Crystal & Space group & System & Functional & Remark & Result \\
\hline
AlC$_{2}$PbSc$_{4}$ & P$\bar{6}$m2 & - & PET-OMAD-S (machine-learned potential) & - & arithmetic mean of the Voigt and Reuss shear moduli 48.04 GPa; E$_{Hill}$ 119.9 GPa; elastic stiffness constant C$_{11}$ 162.6 GPa; elastic stiffness constant C$_{12}$ 52.43 GPa; elastic stiffness constant C$_{13}$ 34.50 GPa; elastic stiffness constant C$_{33}$ 147.9 GPa \\
MnPd$_{11}$ & Immm & (001) in-plane biaxial strain of +1.6% & PET-OMat-S (machine-learned potential) & not the ground state & volume per atom 15 A^3/atom \\